GeIr2O5 (P1)
functional: r²SCAN
formation energy from the elements: -1.13 eV atom⁻¹

tetragonal RbOsO₄ (I4₁/amd)
functional: r²SCAN
volume per atom: 19.5 A^3/atom